In2BiP [P-4m2]
functional: r2SCAN
density: 6.162 g/cm³
mean distance to the nearest neighbour: 2.686 Å
mean distance from P to its 4 nearest neighbours: 2.628 Å
mean distance from Bi to its 4 nearest neighbours: 2.860 Å

SrRu2O6 [P-31m], -0.8% equibiaxial strain in (10-10)
functional: PBEsol
energy relative to the unstrained cell: 0.641 meV/atom
mean in-plane stress, positive in tension: -0.949 GPa

HgInNO [Pmc2_1]
functional: MACE-MPA-0 (machine-learned potential)
bulk modulus: 83 GPa

Al3Tl2P3S3 [Pm]
functional: HSE06
remark: without LO-TO splitting
highest zone-center phonon: 511 cm⁻¹